First-principles data

Y₄PtCu₃ [Pmm2, no. 25] was studied in DFT (r2SCAN), where its elastic stiffness constant C11 equals 99.2 GPa, its elastic stiffness constant C12 equals 61.8 GPa, its elastic stiffness constant C13 equals 66.5 GPa, its elastic stiffness constant C22 equals 115 GPa, its elastic stiffness constant C23 equals 67.7 GPa and its elastic stiffness constant C33 equals 107 GPa.
Within DFT (r2SCAN), ScZr₂Rh₃ [P4/mmm, no. 123] is found to have an interband ε_2 at 0.5 eV of 69, an interband ε_2 at 0.75 eV of 32, an interband ε_2 at 1 eV of 20, an interband ε_2 at 1.25 eV of 16, an interband ε_2 at 1.5 eV of 15 and an interband ε_2 at 2 eV of 11.
Within r2SCAN+rVV10, SrCl2·2H2O [C2/c] is found to have an average Sr Bader charge of 1.67 e, an average O Bader charge of -1.27 e, an average H Bader charge of 0.61 e and an average Cl Bader charge of -0.79 e.
Within DFT (r2SCAN), Er(IO₃)₃ [P2₁/c, no. 14] is found to have a volume of 15.2 Å3/atom.
Mg5Pt6Ge [Cmmm] was studied in DFT (r2SCAN), where its Drude plasma energy ħΩ_p equals 5.99 eV, its Fermi velocity v_F (rms) equals 9.86 ×10⁵ m/s, its electrical resistivity times electron MFP equals 14.3 ×10⁻¹⁶ Ω m², its min. plasma freq. equals 4.93 eV, its largest intraband plasma frequency equals 7.29 eV and its figure of merit ρλ along the optimal transport axis equals 9.29 ×10⁻¹⁶ Ω m².
Ca₃OSe₂ [C2/c, no. 15] was studied in DFT (r2SCAN), where its average Ca Bader charge equals 1.51 e, its average O Bader charge equals -1.49 e and its average Se Bader charge equals -1.52 e.
C₁₆H₈Cl₂N₆NiO₄ [P-1, no. 2] was studied in r2SCAN+rVV10, where its absolute value of the nuclear quadrupole coupling constant of chlorine equals 19.2 MHz and its highest-frequency Cl NQR line equals 9.76 MHz.
Li4AlRh3O8 [R-3m] was studied in DFT (r2SCAN), where its average Li Bader charge equals 0.91 e, its average Al Bader charge equals 2.57 e, its average Rh Bader charge equals 1.28 e and its average O Bader charge equals -1.26 e.
NaFeV₂O₇ [C2, no. 5] was studied in r2SCAN+U, where its volume equals 12.8 Å3/atom.
Within DFT (r2SCAN), BaNi₄In₆ [I-42m, no. 121] is found to have a Ni–Ni nearest-neighbor distance of 2.55 Å, a d_NN(Ni–In) of 2.60 Å and a d_NN(Ba–In) of 3.35 Å.
KHgMnBr5 [C2/c] was studied in r2SCAN+U+rVV10, where its net magnetic moment μ equals 0.00 Bohr magnetons per atom.
Within r2SCAN shifted to the HSE06 gap, Ti₂Pd₂AlSb [I-42d, no. 122] is found to have a n(E ⊥ c) at 589 nm of 4.49 and a refractive index along the c axis at 589 nm of 4.46.